Calculated properties

According to PBEsol ΔSCF on r2SCAN+rVV10 geometries, a C atom (in C4H10AlO; bonded to 3 H and Al) of the adsorbed product of the step O-H* + AlMe2(OiPr) → O-AlMe(OiPr)* + CH4 on α-cristobalite SiO2(101) with 4.9 single silanols per nm² (coverage 0.61 per nm²) (remark: not checked against measurements; the product may have lower forms) has a chemical shift of the carbon 1s binding energy relative to carbon bound to 3 H and Al in dimethylaluminium isopropoxide vapour of -0.50 eV. At the r2SCAN ΔSCF on r2SCAN+rVV10 geometries level, a C atom (in C3H6O2; bonded to 2 H and 2 C) of reacted EtCOOH (inserted into a surface Si-Si bond) on OH- and H-passivated Si(100)-2×1 (one of each per dimer, OH lining one side of the row and H the other) (0.85 nm⁻² coverage) (remark: not checked against measurements; other products may be lower) shows a core-level C 1s binding-energy shift (relative to C bonded to 2 H and 2 C in gaseous EtCOOH) of -1.94 eV, an initial-state part of the C 1s shift (relative to C bonded to 2 H and 2 C in gaseous EtCOOH) of -0.20 eV and a final-state (screening) part of the C 1s shift (relative to C bonded to 2 H and 2 C in gaseous EtCOOH) of -1.74 eV. According to PBEsol ΔSCF on r2SCAN+rVV10 geometries, a C atom (bonded to 3 H and C; one of 2 alike) of intact adsorbed AlMe2(OiPr) on Ru(0001) with one hcp-bound O atom per four top-layer Ru atoms (2×2 periodicity) (0.99 nm⁻² coverage) (remark: not checked against measurements) has a core-level C 1s binding-energy shift (relative to C bonded to 3 H and C in gaseous AlMe2(OiPr), after adding the adsorbate-free surface's work function) of -0.91 eV. At the RPBE ΔSCF on r2SCAN+rVV10 geometries level, a C atom (in CH3; bonded to 3 H, and to 3 Mo of the surface) of reacted SiMe2(NMe2)2 (split into C5H15N2Si (on Mo) and CH3 (on Mo)) on bare Mo(110) (coverage 0.89 per nm²) (remark: not checked against measurements; other products may be lower) shows a binding-energy shift ΔE_B of the C 1s level from that of C bound to 3 H and Si in gaseous (CH3)2Si[N(CH3)2]2 after addition of the adsorbate-free surface's work function φ of -0.78 eV. At the HSE06 ΔSCF on r2SCAN+rVV10 geometries level, a C atom (bonded to 3 H and Si; one of 3 alike) of intact adsorbed SiHMe3 on hydroxylated monoclinic HfO2 (-111) facet with 2.3 terminal OH and 2.3 μ-OH groups per nm² (0.76 nm⁻² coverage) (remark: not checked against measurements) shows a core-level C 1s binding-energy shift (relative to C bonded to 3 H and Si in gaseous SiHMe3) of -0.31 eV. According to r2SCAN ΔSCF on r2SCAN+rVV10 geometries, a C atom (bonded to 2 H, C and Si) of intact adsorbed Si(nPr)Cl3 on amorphous Al2O3 bearing 7.2 OH groups per square nanometer (0.90 nm⁻² coverage) (remark: not checked against measurements; one small patch, and a learned potential made the glass; the surface is metastable, as it has a lower form; at best metastable, as a reacted form is lower; a bond of the surface opens) has a core-level C 1s binding-energy shift (relative to C bonded to 2 H, C and Si in gaseous Si(nPr)Cl3) of -1.33 eV, an initial-state part of the C 1s shift (relative to C bonded to 2 H, C and Si in gaseous Si(nPr)Cl3) of -0.51 eV and a final-state (screening) part of the C 1s shift (relative to C bonded to 2 H, C and Si in gaseous Si(nPr)Cl3) of -0.82 eV. At the RPBE ΔSCF on r2SCAN+rVV10 geometries level, a C atom (bonded to 3 H and Al) of intact adsorbed AlMe3 on bare RuAl (110) substrate (1.00 nm⁻² coverage) (remark: not checked against measurements) shows a vacuum-referenced C 1s BE shift (adsorbate-free substrate's work function added) from the vapor-phase AlMe3 value for C with bonds to 3 H and Al of -1.61 eV. According to PBEsol ΔSCF on r2SCAN+rVV10 geometries, a C atom (bonded to 3 H and C; 3.7 Å above the adsorbate-free surface's top heavy atom) of intact adsorbed Ru(EtCp)2 on p(2×2)-O/Ir(111) (0.25 ML, fcc hollow) (0.98 nm⁻² coverage) (remark: not checked against measurements; partly dissociated, with a bond stretched by over 18%; the hole is probably overscreened in this small cell) has a core-level C 1s binding-energy shift (relative to C bonded to 3 H and C in gaseous Ru(EtCp)2, after adding the adsorbate-free surface's work function) of 0.79 eV.